Calculations on O adatom on Mo(110) precovered with 1.8 CH2CHCHCH2 per nm² (periodic surface cell of 1.12 square nanometres) with rev-vdW-DF2 (remark: the layer has a lower arrangement that the search missed) yield a d(O_ads–Mo_surf), shortest of 2.03 Å.